Simulation summary

At the LAK on r²SCAN geometries level, a Ga atom (bonded to 4 O; to 5 O without the defect; 3.19 Å from the defect) at interstitial H (charge -1; as H on metal; nearest metals Zn at 1.7 Å, In at 1.8 Å, Zn at 2.9 Å, Ga at 3.2 Å and In at 3.4 Å) in amorphous InGaZnO₄ generated with a cooling rate of 270 K/ps (remark: such values missed their lab check; a learned potential made the glass; usually not the lowest form at this charge; includes a lasting rearrangement of the glass) shows a C_Q (e²qQ/h) of ⁷¹Ga of -17.2 MHz.